Relaxed structures from a DFT study of cleavage through a sheet of Zr on Ir sites in the (111) plane of Ir (Fm-3m); 3.91 Zr per nm² or 1 per 4 primitive cells of the plane, neutral cell, cut between atomic planes 2.22 Å apart

They can include metastable forms, forms that only their symmetry keeps from distorting, and reference structures, such as a clean host or a free molecule. Many lattices were held, and may come from another functional. Learned potentials proposed many of the starting structures, and made any amorphous part.

A slab (27 Ir and 1 Zr atoms), relaxed in r2SCAN with the first 4 atoms held:
28
Lattice="5.4355 0 0 2.7177 4.7073 0 0 0 25.8" pbc="T T F"
Ir 1.36 0.784 12.907
Ir 4.078 0.784 12.907
Ir 2.719 3.138 12.907
Ir 5.436 3.138 12.907
Ir 1.36 0.784 6.301
Ir 4.078 0.787 6.303
Ir 2.721 3.136 6.303
Ir 5.434 3.136 6.303
Ir 2.72 1.569 8.463
Ir 5.436 1.569 8.463
Ir 4.078 3.921 8.463
Ir 6.795 3.922 8.467
Ir 1.36 2.353 10.674
Ir 4.078 2.353 10.682
Ir 2.719 4.707 10.674
Ir 5.436 4.707 10.674
Ir 2.717 1.568 15.139
Ir 5.438 1.568 15.139
Ir 4.078 3.924 15.139
Ir 6.795 3.922 15.09
Ir 0.005 0.002 17.349
Ir 2.715 0.002 17.349
Ir 1.36 2.348 17.349
Ir 4.078 2.353 17.399
Ir 4.078 0.809 19.519
Ir 2.74 3.125 19.519
Ir 5.415 3.125 19.519
Zr 1.36 0.784 19.862

A periodic cell of the crystal with a sheet of the guest (Ir27Zr), relaxed in r2SCAN:
{"group": "R-3m", "cell": {"a": 5.435, "c": 47.004}, "sites": [["Ir", "6c", 0, 0, 0.1429], ["Ir", "6c", 0, 0, 0.286], ["Ir", "6c", 0, 0, 0.4304], ["Ir", "9e", 0, 0.5, 0], ["Ir", "18h", 0.0004, 0.5002, 0.4287], ["Ir", "18h", 0.0008, 0.5004, 0.857], ["Ir", "18h", 0.0036, 0.5018, 0.2849], ["Zr", "3a", 0, 0, 0]]}
